TASK gives O vacancy near the amorphous SiO$_{2}$/amorphous InGaZnO$_{4}$ interface (model 2) (1.8 Å deep in a-SiO$_{2}$, measured from interface 2) (remark: one site in one model; the same calculation in HSE06 missed its lab check) a thermodynamic transition level ε(+2/0) relative to the valence band maximum of amorphous InGaZnO$_{4}$ of 1.84 eV.